First-principles data

monoclinic Ga4AlIn3As4Sb4 (space group Cm) | GGA-PBEsol | volume 28.2 Å³ per atom
orthorhombic Pt3Ni2Al (space group Cmmm), (010) surface, thickness t = 11.6 Å | HSE06 hybrid DFT (remark: doubtful: it includes the strain energy of another functional's geometry) | specific surface energy 1.84 J m⁻²